According to LDA, Mo replacing Ti (next to 8 Al and 4 Ti) in Al2 In1 Ti3 in P4/mmm, tetragonal (1 in 12) (remark: doubtful: it includes the strain energy of another functional's geometry) has a substitution energy E_sub of 0.48 eV.

At the r²SCAN level, a (100) film of MgYAl4 (about 9 Å thick ({11-20} on the underlying hexagonal axes), with Ag for the outermost Mg) shows a work function of 4.04 eV.